Crystal & Functional & Remark & ion-clamped dielectric constant of the film perpendicular to its plane \\
\hline
AlGaN2 (100)/Ru (10-11) & r2SCAN+rVV10 & this method missed its lab check & 4.76 \\
SiC2N4 (100) (distorted by relaxation)/tetragonal MoO2 (001) & r2SCAN+rVV10 & carriers leaked into the film; this method missed its lab check & 2.39 \\
t-ZrO2 (001)/Ni (100) & r2SCAN+rVV10 & this method missed its lab check & 4.69 \\
LaOCl (001)/WN (10-10) & r2SCAN+rVV10 & this method missed its lab check & 3.95 \\